crystal; space group; case; method; remark; result; measured
As2SeTe2; R-3m; -; PBE+D3(BJ); -; volume 25.5 Å³ per atom; -
Ni9PtFe2; P4/mmm; +4.5% biaxial strain parallel to (100); EAM (force field); -; "energy relative to the unstrained cell 16.59 meV/atom; mean in-plane stress, positive in tension 4.062 GPa"; -
tetragonal WO3; P4/ncc; -; PBEsol; doubtful: it includes the strain energy of another functional's geometry; formation energy -2.20 eV per atom; WO3 (P21/c): formation enthalpy -841 kJ/mol (298 K)
wurtzite AlP; -; -; GW (G0W0@PBE); -; theoretical band gap 2.76 eV; AlP (zincblende, F-43m): band gap 2.45 eV (298 K, indirect)
ZrHf3S4Se4; P3m1; +2.4% biaxial strain in (0001), no Poisson relaxation; PBE; -; hole mass (harmonic mean over directions) 0.679 m_e; -
GaLiO2; Pna21; -; MS2; doubtful: it includes the strain energy of another functional's geometry; formation energy -1.99 eV per atom; -
Ni4PtFe3Mn2; P4mm; -; MACE-MPA-0 (machine-learned potential); -; volume 12.4 Å³ per atom; -
Ta2O5; Cm; -; r²SCAN; -; theoretical band gap 3.54 eV; Ta2O5 (phase not stated): band gap 3.9 eV